HSE06+BSE gives ScGaAl2N4 [P-42m] (+0.5% biaxial strain in the (001) plane) a n_BSE(589 nm) of 2.429.
HSE06+BSE gives diamond (C) a n_BSE(589 nm) of 2.519. Measurements on C (Fd-3m) find a refractive index of 2.419 (diamond, visible).
HSE06+BSE predicts that LuAlO3 [R-3c] has a n_BSE(589 nm) of 2.036. Experimentally, LuAlO3 (Pnma) has a refractive index of 1.94 (298 K, Ce-activated).
HSE06+BSE gives HfZrO4 [Pmmn] (+0.75% shear strain between [010] and [100]) a n_BSE(589 nm) of 2.305.
HSE06+BSE predicts that FrK3I4 [Cmmm] has a n_BSE(589 nm) of 1.938.
HSE06+BSE gives MgZnO2 [R-3m] (+1.8% shear strain between [0001] and [11-20]) a n_BSE(589 nm) of 2.023.
HSE06+BSE predicts that hexagonal InGaO3 (+2.25% shear strain between [0001] and [11-20]) has a n_BSE(589 nm) of 2.113.
HSE06+BSE predicts that BeZnO2 [I-42d] has a n_BSE(589 nm) of 1.960.
HSE06+BSE predicts that GaAlB2N4 [Amm2] (+1.6% biaxial strain in the (001) plane, other dimensions held) has a n_BSE(589 nm) of 2.305.
HSE06+BSE gives LiBaOH [P4/nmm] a n_BSE(589 nm) of 2.189.
G0W0+BSE predicts that GaAl4N5 [I4/m] (+1.5% uniaxial strain along [001]) has a n_BSE(589 nm) of 2.338.
G0W0+BSE predicts that Ba2GeO4 [I4/mmm] (on the lattice of Ba2SnO4) has a n_BSE(589 nm) of 2.154. As measured, unstrained Ba2GeO4 (orthorhombic, Pnma) has a refractive index of 1.87 (at 589 nm, greatest principal value).
HSE06+BSE gives CdZn3S4 [Amm2] (on the lattice of MgZn3S4) a n_BSE(589 nm) of 2.671.
HSE06+BSE predicts that AlN [F-43m] has a n_BSE(589 nm) of 2.285. Experiment gives AlN (P63mc) a refractive index of 2.15 (at 413.3 nm).
HSE06+BSE gives Ba3SrHf4O12 [Amm2] (+1.2% biaxial strain in the (001) plane) a n_BSE(589 nm) of 2.164.
HSE06+BSE gives CsRbLa2O4 [P-6m2] (-1.5% biaxial strain in the (0001) plane) a n_BSE(589 nm) of 2.058.
HSE06+BSE gives CsKCaBrI3 [Imm2] a n_BSE(589 nm) of 1.982.
HSE06+BSE predicts that GaNH2 [P3m1] has a n_BSE(589 nm) of 2.028.
HSE06+BSE gives Ba4H4At3Br [I4mm] a n_BSE(589 nm) of 2.312.
HSE06+BSE predicts that BaSrCl4 [P4/mmm] (1 + 1 superlattice) has a n_BSE(589 nm) of 1.890.
G0W0+BSE predicts that Al2O3 [C2/m] (on the lattice of Ga2O3) has a n_BSE(589 nm) of 1.728. Measurements on unstrained Al2O3 (phase not stated) find a refractive index of 1.76 (at 500 nm, bulk).
HSE06+BSE gives BiGaO3 [R3c] (on the lattice of BiAlO3) a n_BSE(589 nm) of 2.622.
HSE06+BSE predicts that Mg2ZnCdSn2O8 [Imm2] has a n_BSE(589 nm) of 2.026.
HSE06+BSE predicts that NaBiHf2O6 [R3] (+3% uniaxial strain along [11-20], other dimensions held) has a n_BSE(589 nm) of 2.318.